r2SCAN ΔSCF on HSE06 geometries gives a Si atom (bonded to 2 O at 1.64 Å and 2 Si at 2.33 to 2.35 Å; 0.6 Å from the defect's centre; 0.9 Å into the Si from the interface) at a regular Si-Si bond with added F (charge +1; 0.6 Å into the Si from the interface) in a stack of SiO2 film on the Si(001) substrate in model 3 (remark: atoms' shifts narrowly missed their lab check; one small model of the interface; the passivant doesn't stay bonded at the defect; the named bond stays whole, and another breaks; the frozen core made Si's shifts 12% too large in test molecules) a Si 2p core-level binding-energy shift ΔE_B from the average peak position inside the pristine silicon of 2.12 eV.